Q: What does r2SCAN meta-GGA give for an O atom (bonded to 1 Ga and 3 Zn; 2.92 Å from the defect) at an O vacancy holding one H (charge -1; as H on metal; the missing O was bonded to 1 Ga and 3 Zn; nearest metals Ga at 1.8 Å, Zn at 2.6 Å, Zn at 2.6 Å, Zn at 2.7 Å and Ga at 2.8 Å) in amorphous Ga-Zn oxide (Ga:Zn = 1:1) (remark: such values missed their lab check; a learned potential made the glass; metals trap two of the electrons; includes a lasting rearrangement of the glass)?
A: The C_Q(¹⁷O) is 3.67 MHz and the asymmetry parameter η of the electric field gradient tensor is 0.74.

Q: What does RPBE give for an adsorbed gold cluster of 2 atoms on clean RuO2(110) (unreacted with the surface) (remark: the same calculation in r2SCAN+rVV10 missed its lab check; the slab's magnetism may be an artefact)?
A: The energy change on going from the flat-lying to the heaped or upright form is 0.86 eV.

Q: What does r2SCAN meta-GGA give for an O atom (bonded to 4 In; 3.48 Å from the defect) at interstitial H (charge -1; as a hydroxyl; nearest metals Zn at 2.6 Å, In at 2.7 Å, Ga at 3.4 Å, Ga at 3.5 Å and Zn at 3.6 Å) in amorphous InGaZnO4 of low density (5.24 g/cm³) (remark: not checked against measurements; a learned potential made the glass; metals trap two of the electrons, and in HSE06 such forms are almost never as stable as charge +1; includes a lasting rearrangement of the glass; without the cell's charged background, about 0.2 eV higher per unit of positive charge; with the core hole its sign may differ)?
A: The initial-state O 1s core-level binding energy shift relative to the O average in the defect-free film is 0.29 eV and the O 1s binding energy shift in the initial-state approximation, relative to the same atom without the defect is -0.03 eV.

Task: estimate the HSE06 ΔSCF on r²SCAN+rVV10 geometries result for a Ta atom (bonded to 5 Br, and to O of the surface) of intact adsorbed TaBr5 on α-cristobalite SiO2(101) with 4.9 Q³ silanols/nm² (coverage 0.61 per nm²) (remark: its lab check passed, but had no case like this; its calibration, in a metal, may not carry over; less sure for a transition metal in a compound).
Answer: Ta 4f7/2 BE (vs. E_vac of the adsorbate-free surface, one-point calibration to experiment) 32.34 eV

Q: What does r²SCAN ΔSCF on r²SCAN+rVV10 geometries give for an N atom (in C6H18N3Sn; bonded to 2 C and Sn, and to Ti of the surface; one of 3 alike) of the adsorbed product of the step Sn(NMe2)4 → Sn(NMe2)3* + NMe2* on clean (100) surface of TiN (coverage 0.86 per nm²) (remark: its lab check passed, but had no case like this; the product may have lower forms)?
A: The initial-state contribution to the N 1s core-level shift relative to the substrate peak is 0.78 eV.

Task: estimate the rev-vdW-DF2 result for an ordered monolayer of the thiol C6HF5S (R-SH → RS* + ½ H2, R = pentafluorophenyl) on bare W(110) surface (remark: this kind of calculation missed its lab check; at one density or more, a packing with broken molecules is lower, so the layer may not last).
Answer: optimal packing density among 2.83, 3.54 and 4.04 (lowest energy per molecule) 2.83 molecules/nm²

Q: What does PBEsol at r²SCAN's lattice give for F on O's site next to Si on Hf's site in HfSiO4 (I41/amd) (charge 0, C1 symmetry)?
A: The d(F–Si) at the defect is 1.633 Å.

Task: estimate the HSE06 hybrid DFT result for C on Si's site with added H near the interface of pseudomorphic Si0.75Ge0.25 on Si(001) (3.4 Å into the Si from interface 1) (remark: one site in one model; not checked against measurements).
Answer: H binding energy at fixed charge state q = 0 (free-atom reference, positive = bound) 1.65 eV, E_bind(H) (relative to the isolated atom, εF at the VBM of Si0.75Ge0.25, positive if exothermic) 1.65 eV, Eb vs. free H atom (EF = Ev + Eg/2 in Si0.75Ge0.25, > 0 if bound) 1.65 eV and energy gain on capture of a neutral H atom from vacuum (Fermi level at the Si0.75Ge0.25 conduction-band minimum, positive if exothermic) 1.76 eV

Q: What does RPBE on r²SCAN+rVV10 geometries give for a shorted FeCAP made of (111)-oriented Pca21 Hf0.5Zr0.5O2 and Ru(0001) electrodes (6 cation planes thick, ordered alloy, hcp Ru strained to fit the film, abrupt single-domain model, polarization counted from cubic fluorite, with Sc in place of all the outermost cations and 1/2 O removed for each outermost cation at its top interface, at the top electrode) (remark: the same calculation in r2SCAN+rVV10 missed its lab check; includes any change in the interface's bonding)?
A: The electron barrier change ΔΦn upon polarization switching (away from the electrode minus toward it) is 0.04 eV.

Q: What does HSE06 at r²SCAN's lattice give for the complex formed by P incorporated on the Si sublattice and a Si vacancy defect in zircon-type ZrSiO4 (charge 0, Cs symmetry, local vibrational mode: the 2nd highest of 2) (remark: its lab check passed, but had no case like this; may lie within the host's longitudinal optical band)?
A: The harmonic frequency is 1129 cm-1.

Q: What does optB86b-vdW on r²SCAN geometries give for Sb incorporated on the B sublattice in ZrB2 (zirconium diboride) (No. 191) (rich limits set by the pure elements or spontaneous vacancies, ignoring other compounds) (remark: not checked against measurements; may not be converged with the cell's size)?
A: The Sb impurity formation energy in the Zr-rich limit, referenced to bulk Sb is 5.86 eV and the Sb impurity formation energy in the B-rich limit, referenced to bulk Sb is 7.44 eV.

Q: What does r²SCAN on HSE06 geometries give for N on O's site next to Sr on Hf's site in HfO2 (Pca21) (charge 0, spin 1/2, on the O site with 3 Hf at a mean 2.10 Å, about C1 symmetry, nucleus: N with 1 O at 1.38 Å, 2 Hf at 2.16 to 2.17 Å and 1 Sr at 2.71 Å, part of the defect and with the most spin) (remark: the electron may be partly the host's own)?
A: The e²Qq/h (¹⁴N) is -6.68 MHz and the spin density integrated over the atom's Voronoi cell is 0.731 electrons.

Task: estimate the binary-encounter-Bethe (BEB) theory on G0W0 levels//ωB97X-D3(BJ) result for gaseous TaOF3 (name: trifluorooxotantalum) (remark: not checked against measurements).
Answer: ionization rate constant Kiz for Maxwellian electrons at Te = 2 eV 4.1e-17 m³/s, ionization rate constant Kiz for Maxwellian electrons at Te = 3 eV 5.7e-16 m³/s, ionization rate constant Kiz for Maxwellian electrons at Te = 5 eV 5.6e-15 m³/s and ionization rate constant Kiz for Maxwellian electrons at Te = 10 eV 4e-14 m³/s

Q: What does r²SCAN-D4/SMD//B3LYP-D4 give for the aqueous reaction NH2OH + Ge(OH)3(GeH3) → Ge(OH)3(ONH2) + GeH4 (undissociated molecules at 1 mol/L in pure water, no explicit solvent) (remark: checked against only a few measurements)?
A: The Gibbs free energy change for the reaction at 25 °C is 2.9 kJ/mol.

Task: estimate the r²SCAN + T-matrix and Boltzmann transport result for Ru on Zn's site in wurtzite ZnO (P63mc) (charge +2, no free-carrier scattering, 1e20 defects/cm³) (remark: this method missed its lab check on dopants that give free carriers; the defect's scattering is probably a little low).
Answer: lattice thermal conductivity perpendicular to the c axis at 300 K 27.8 W/m-K and κL ∥ c at 300 K 25.7 W/m-K

Q: What does HISS give for H_i in a-In-Si-Zn-O (In:Si:Zn = 3:1:2) (mean over samples) (remark: a learned potential made the glass; not checked against measurements)?
A: The conduction band minimum minus the (+1/-1) transition level from the lowest formation energy over sites in each charge state (only the hydride included for -1) is -0.38 eV.